Calculated properties

* gas-phase ion-pair formation e⁻ + YH(OEt)2 → Y(OEt)2⁺ + H⁻ + e⁻: B2GP-PLYP-D3(BJ)//ωB97X-D3(BJ) (remark: not checked against measurements) thermodynamic energy threshold E_thr at 0 K 7.68 eV
* RP Ba4Sn3O10, stress-free, space group I4/mmm, the ideal Ruddlesden-Popper cell's axes a ≤ b: DFT (LDA) (remark: the same calculation in r2SCAN+rVV10 missed its lab check) soft phonon frequency for polarization along a 127 cm-1, soft-mode wavenumber along b 127 cm-1, soft TO mode frequency for E ∥ c 142 cm-1, a-axis soft-mode contribution normalized to the a-axis ionic dielectric constant 0.19, fraction of the b-axis ionic permittivity due to the soft mode 0.19, soft-mode fraction of the ionic dielectric constant along c 0.42
* CNH2 on Si-terminated MnP-type RhSi(011), axes b < a < c: RPBE//rev-vdW-DF2 (remark: the same calculation in rev-vdW-DF2 missed its lab check) formation energy relative to CH4(g), NH3(g) and H2(g) 2.59 eV
* CH3O-covered Ni(111), 0.85 nm² cell: optB88-vdW//rev-vdW-DF2 (remark: not checked against measurements) coverage-dependent average formation energy per adsorbate, θ = 9.4 nm⁻², relative to CH4, H2O and H2 in the gas phase 0.94 eV, coverage-dependent average formation energy per adsorbate, θ = 10.6 nm⁻², relative to CH4, H2O and H2 in the gas phase 1.13 eV
* wurtzite GaN co-doped with Mg (4.17% of cation sites) and Ti (4.17% of cation sites), stress-free, one quasi-random Ga44Mg2Ti2N48 cell, uniform polarization reversal through the layered hexagonal structure: HSE06 on r2SCAN+rVV10 geometries calculated band gap (at the transition state) 2.81 eV
* amorphous indium gallium zinc oxide with an atomic ratio of In:Ga:Zn = 4:1:1, In atom (with a share of the trapped electrons; neighbours O at 2.18, 2.19, 2.23 and 2.56 Å; nearest metal In at 2.95 Å; 1.73 Å from the defect) at an O vacancy holding one H (charge -1; as H on metal; the missing O was bonded to 2 In and 1 Ga; nearest metals In at 1.7 Å, In at 1.8 Å, In at 2.1 Å, In at 3.0 Å and In at 3.6 Å): LAK ΔSCF on r2SCAN geometries (remark: not checked against measurements; a learned potential made the glass; it may ionize in a larger cell; metals trap two of the electrons, and in HSE06 such forms are almost never as stable as charge +1; without the cell's charged background, about 0.2 eV higher per unit of positive charge) ΔEB(In 3d) with respect to the pristine-film In average -0.26 eV
* pristine molybdenum (110) substrate, Cl atom (bonded to 3 Mo of the surface) of reacted MoO2Cl2 (split into ClMo (on Mo), 2 × O (on Mo) and Cl (on Mo)), coverage 0.89 per nm²: RPBE ΔSCF on r2SCAN+rVV10 geometries (remark: its lab check passed, but had no case like this; other products may be lower) Cl 2p3/2 binding energy (referenced to the Fermi level, calibrated to one measured line) 199.36 eV
* 2,2,6,6-tetramethyl-3,5-heptanedione (enol) adsorbed on bare Cu2O(111), coverage 0.81 per nm², intact: HSE06-D3//r2SCAN+rVV10 (remark: at best metastable, as a reacted form is lower in r2SCAN+rVV10) Ead (negative values indicate attraction to the surface) -1.64 eV
* gas-phase reaction CrCp2 + H2O → CrCp(OH) + CpH: ωB97M(2)//PBE0-D3(BJ) (remark: not checked against measurements; far from the other functionals; a ground state's spin is unsure) molar enthalpy of reaction, Δ_rH_m, at 298 K 150.3 kJ mol⁻¹
* Mo(HF)N bound to the (001) face of β-Mo2N terminated by both molybdenum and nitrogen: RPBE//rev-vdW-DF2 (remark: the same calculation in rev-vdW-DF2 missed its lab check; some starts fell apart, so it may be short-lived) formation energy referenced to solid Mo and gas-phase HF, NH3 and H2 1.32 eV
* one Na atom on free-standing monolayer 1H-MoTe2 with two Te vacancies, one in each face and as close as they can be: HSE06+rVV10 on r2SCAN+rVV10 geometries (remark: not checked against measurements) out-of-plane migration barrier through the layer from the landing site 1.29 eV
* gas-phase reaction PH2(NHtBu) → PH2(NH2) + Me2C=CH2: transition-state theory on ωB97M(2)//PBE0-D3(BJ) (remark: not checked against measurements) log10[k∞(200 °C)/s⁻¹] -19.3, log10[k∞(300 °C)/s⁻¹] -13.4, log10[k∞(400 °C)/s⁻¹] -9.3
* peroxo species hosting self-trapped holes (charge state +2) in amorphous In-Ga-Zn-O (cation composition 2:1:1), on atoms within a few Å of an O site at the top of the valence band, originally bonded to Ga at 1.84 Å, Zn at 1.87 Å, Zn at 1.89 Å, Fermi level at the conduction band minimum, against the perfect film: hybrid DFT (HSE06) (remark: a learned potential made the glass; not checked against measurements, and a related check on crystals missed; one site in one model) formation energy of the defect in the +2 charge state 2.55 eV
* aqueous half-reaction [MnF(H2O)5]²⁺ + e⁻ ⇌ [MnF(H2O)5]⁺: r2SCAN-D4/SMD//B3LYP-D4 with 12 explicit outer waters (remark: the method's mean absolute error on like measurements is 0.30 V) standard reduction potential on the SHE scale 0.80 V
* the reaction TaCl* + H* → Ta* + HCl* on Al-terminated Al3Ta(110): harmonic transition-state theory on optB88-vdW//rev-vdW-DF2 (remark: the same calculation in rev-vdW-DF2 missed its lab check on barriers; a lower minimum lies just before the saddle) log10 of the forward rate constant in s⁻¹ at 200 °C, per site at unit coverages -9.3, log10 of the forward rate constant in s⁻¹ at 300 °C, per site at unit coverages -5.4, log10 of the forward rate constant in s⁻¹ at 400 °C, per site at unit coverages -2.6
* β-Si3N4(0001) slab carrying 6.0 OH and 6.0 NH surface groups per nm², reaction O-H* + HfCp2Cl2 → O-Hf(C5H5)Cl2* + CpH (HfCp2Cl2 = dichlorobis(cyclopentadienyl)hafnium), 1.50 nm² cell: r2SCAN+rVV10 (remark: the slab has a lower form) transition-state Bader charge of the reacting O atom -1.48 e, transition-state Bader charge of the reacting H atom 0.38 e, transition-state Bader charge of the reacting Hf atom 2.35 e
* aqueous oxidation of the Si-As bond of SiH2(OH)-AsH2 (a cluster model of arsenic-doped silicon) by H2O2, 3 further explicit waters, etchant at 1 mol/L, multistep oxidation: r2SCAN-D4/SMD//B3LYP-D4 (remark: this method missed its lab check; in ωB97M-V/SMD it lies below a neighboring minimum, so is no barrier from that side) activation free energy ΔG‡ from the isolated reactants to TS1 at 25 °C (H transfer with formation of the Si-O bond) 51.7 kJ mol⁻¹
* freestanding Al2O3 thin film with (100) surfaces and 6 cation layers derived from the bulk θ structure (C2/m), indexed on a 11.8 × 2.9 × 5.6 Å cell, at +2% biaxial strain, bare: r2SCAN+rVV10 (remark: not checked against measurements) surface formation energy (mean of both faces, relative to the equally strained crystal) 1.08 J/m^2, energy relative to the bulk α (corundum, R-3c) phase without strain 286.7 meV per cation, energy of the equally strained crystal that it was cut from relative to the bulk α (corundum, R-3c) phase without strain 95.8 meV per cation, size of the vacuum-level shift from one face to the other 0.00 eV
* zirconium nitride (ZrN) (space group Fm-3m, cubic), random distribution of H on the N sublattice, 5.8 per 100 lattice sites, or 12% of the N sites, atoms at rest, averaged over directions: PBEsol + Kubo-Greenwood (remark: not checked against measurements) residual electrical resistivity 65.7 μΩ·cm, specific residual resistivity of the defects ρ0/c 11 μΩ cm per % of sites
* monoclinic hafnium oxide (space group P2_1/c, monoclinic), yttrium-for-hafnium substitution complexed with a carbon-for-oxygen substitution (YHf–CO), charge 0, at a 3-fold site of O, C1 symmetry, local vibrational mode: the only one: RPBE at r2SCAN's lattice (remark: its lab check passed, but had no case like this) harm. freq. 872 cm-1
* anion dissociation (HfCl2Br2⁻ → HfCl2Br⁻ + Br, gas phase): ωB97M-V//ωB97X-D3(BJ) (remark: not checked against measurements) energy of dissociation at 0 K 4.37 eV
* wurtzite Al0.75Sc0.25N alloyed with B at 8.33% of the cation sites, (0001) film at +2% biaxial strain, one quasi-random Al32Sc12B4N48 cell: r2SCAN+rVV10 (remark: the same calculation in HSE06 missed its lab check) calculated band gap (counting any defect levels) 2.34 eV
* 4H-silicon carbide (space group P6_3mc, hexagonal), vacant silicon site complexed with an oxygen-for-carbon substitution (VSi–OC), 4H polytype, charge 0, spin 1, on the hexagonal site of C and the quasi-cubic site of Si, about Cs symmetry, nucleus: Si with 4 C at 1.82 to 1.90 Å, 1.82 Å from the atom with the most spin, mean of 2 alike, the higher in isotropic coupling's size of 2 such: DD-PBE0 on HSE06 geometries ∫(ρ↑ − ρ↓) dV over the atom's Voronoi cell 0.003 electrons
* Sr-doped, O-deficient tetragonal HfO2 (P42/nmc) with Sr on 6.25% of cation sites and compensating vacancies on 3.12% of O sites, stress-free, one quasi-random Hf30Sr2O62 cell: HSE06 on r2SCAN+rVV10 geometries (remark: the same calculation in r2SCAN+rVV10 missed its lab check; the tetragonal cell is distorted, and is tetragonal only on average) energy difference from the polar Pca2_1 phase, E − E(Pca2_1) -18.3 meV per formula unit
* cubic SrTiO3 (space group Pm-3m), Mg on Sr's site: hybrid DFT (HSE06) (remark: the carriers may be the host's own; a charge may not be stable; the host's gap is unsure) (0/2+) charge transition level above the VBM 0.80 eV, (0/2+) charge transition level below the CBM 2.53 eV
* one Cl atom replacing one O atom in amorphous In-Ga-Zn oxide (In:Ga:Zn atomic ratio 10:1:1), at an O site originally bonded to In at 2.01 Å, In at 2.12 Å, In at 2.14 Å: DFT (r2SCAN) (remark: a learned potential made the glass; not checked against measurements; one site in one model; in a larger cell the conduction band may take its electrons) (-/+) charge transition level below the CBM -0.93 eV
* wurtzite Ga0.75Sc0.25N with B on 4.17% of the cation sites, stress-free, one quasi-random Ga34Sc12B2N48 cell, single domain: r2SCAN+rVV10 (remark: not checked against measurements) e33 1.46 C/m2, e31 -0.51 C/m2, e15 -0.24 C/m2, e31,f -1.18 C/m2
* a shorted capacitor of tetragonal (P4mm) KNbO3 (001) between Al(001) electrodes, 17 cation planes thick, ending in KO, fcc Al strained to fit the film, abrupt single-domain model: RPBE on r2SCAN+rVV10 geometries (remark: not checked against measurements; an electrode reconstructed; sensitive to the k-mesh; carriers spilled into the film in r2SCAN+rVV10, so barriers and fields reflect a pinned band edge, not the interface) through-thickness electric field in the film (positive along P, negative against it) -0.8 MV/cm
* wurtzite GaN (space group P63mc), N on Ga's site, net spin 0 μB at charge 0 and 1 μB at charge -1, in a metastable form at charge 0: HISS (remark: such barriers missed their lab check, and real ones can be far lower) Eb,n (classical, CC diagram, q = 0 before capture) 0.31 eV, Marcus barrier for electron capture in charge state 0 0.14 eV, non-radiative hole-capture barrier by Marcus theory, starting from charge state -1 0.70 eV
* the gas-phase dissociation Cu(OH)(dmap)⁺ → Cu(dmap)⁺ + OH, dmap: 1-dimethylamino-2-propoxo: ωB97M-V//ωB97X-D3(BJ) (remark: not checked against measurements; a ground state's spin is unsure; the ion is at best metastable) energy of dissociation at 0 K 2.07 eV
* clean Ge(001)-(2×1) surface, reaction AsH3(g) → AsH2* + H* (dissociative adsorption; AsH2 goes to the Ga atom and H to the Ge atom) at the two atoms of one dimer (bare Ge and bare Ga), 2.56 nm² cell: transition-state theory on r2SCAN+rVV10 (remark: this method missed its lab check on barriers; a higher saddle may lie on the way; the adsorbed state is at another site) log10 of the rate coefficient in s⁻¹ for crossing the barrier out of the adsorbed state at 300 °C 6.4, log10 of the rate coefficient in s⁻¹ for crossing the barrier out of the adsorbed state at 400 °C 7.4, log10 of the rate coefficient in s⁻¹ for crossing the barrier out of the adsorbed state at 500 °C 8.1
* SiCl3(CH2CH2CH3)···Si(O)(OSiH3)3 reactant complex on the gas-phase pathway to SiCl3(CH2CH2CH2) + Si(OH)(OSiH3)3, doublet; second reactant: a molecular model of a non-bridging oxygen, which is an Si-O radical; surface modeled: silica: ωB97X-D3(BJ) r(C–H) of the scissile bond 1.10 Å, Mayer bond order of the reaction's scissile C–H bond 0.97, r_O–H (bond formed during the reaction) 3.59 Å, Mayer bond order for the oxygen–hydrogen bond established in the course of the reaction 0.00